{"formula": "ferroelectric orthorhombic HfO2", "case": "F-N pair (F_O–N_O), charge +1, spin 1/2, on the O site with 3 Hf at a mean 2.10 Å and the O site with 3 Hf at a mean 2.10 Å, about C1 symmetry, nucleus: N with 3 Hf at 2.10 to 2.20 Å, part of the defect and with the most spin", "xc": "HSE", "remark": "the electron may be partly the host's own", "¹⁴N Fermi contact hyperfine constant [MHz]": 19.7, "¹⁴N dipolar HFCC A_dip (A∥ = A_iso + 2A_dip) [MHz]": 37.3, "C_Q(¹⁴N) [MHz]": 5.92, "EFG asymmetry parameter η": 0.16, "spin density integrated over the atom's Voronoi cell [electrons]": 0.844, "integrated s spin density inside the atomic PAW sphere [electrons]": 0.018}
{"formula": "hydroxylated (101) face of α-cristobalite SiO2 with 4.9 OH nm⁻² present as single silanols", "case": "band of the Mo-O stretch of O bonded to Mo and Si (mixed with the Si-O stretch of O bonded to Mo and Si; one mode per cell) at the reacting site before the step O-MoCl4* + AlEt3 → O-MoEtCl3* + AlEt2Cl (earlier: MoCl5 binds at O-H and loses Cl as HCl), slab model with a cell area of 1.6 nm²", "xc": "GGA-PBEsol", "average interatomic distance in the bonds that stretch [Å]": 1.792}